Calculated properties

Compound	Symmetry	Functional	Result
AgCuF₆Sc	No. 15	DFT (r2SCAN)	mean on site force constant (Ag) 55 N/m; mean on site force constant (Cu) 226 N/m; mean on site force constant (Sc) 303 N/m; mean on site force constant (F) 105 N/m
Cu₄KS₃	No. 123	DFT (r2SCAN)	mean on site force constant (K) 27 N/m; mean on site force constant (Cu) 51 N/m; mean on site force constant (S) 110 N/m
scheelite-type CaMoO₄	-	DFT (r2SCAN)	mean on site force constant (Ca) 105 N/m; mean on site force constant (Mo) 911 N/m; mean on site force constant (O) 252 N/m
As₂HgO₆	No. 162	DFT (r2SCAN)	mean on site force constant (Hg) 102 N/m; mean on site force constant (As) 568 N/m; mean on site force constant (O) 271 N/m
Ba₂Ir₃O₉	No. 197	DFT (r2SCAN)	mean on site force constant (Ba) 90 N/m; mean on site force constant (Ir) 613 N/m; mean on site force constant (O) 210 N/m
O₅PTeTl	No. 2	DFT (r2SCAN)	mean on site force constant (Tl) 35 N/m; mean on site force constant (P) 949 N/m; mean on site force constant (Te) 376 N/m; mean on site force constant (O) 287 N/m
MnIr3	Pm-3m	DFT (r2SCAN)	mean on site force constant (Mn) 156 N/m; mean on site force constant (Ir) 202 N/m
O₄SiZn₂ phase III	-	DFT (r2SCAN)	mean on site force constant (Zn) 184 N/m; mean on site force constant (Si) 736 N/m; mean on site force constant (O) 306 N/m
NaSi3BO8	P-1	DFT (r2SCAN)	mean on site force constant (Na) 45 N/m; mean on site force constant (Si) 780 N/m; mean on site force constant (B) 484 N/m; mean on site force constant (O) 402 N/m
CoCs₂O₃	No. 64	r2SCAN+U	mean on site force constant (Cs) 39 N/m; mean on site force constant (Co) 429 N/m; mean on site force constant (O) 160 N/m
monoclinic BiMnO₃	No. 15	r2SCAN+U	mean on site force constant (Bi) 179 N/m; mean on site force constant (Mn) 290 N/m; mean on site force constant (O) 149 N/m
chalcopyrite MgSb₂Sn	-	r2SCAN+rVV10	mean on site force constant (Mg) 80 N/m; mean on site force constant (Sn) 137 N/m; mean on site force constant (Sb) 117 N/m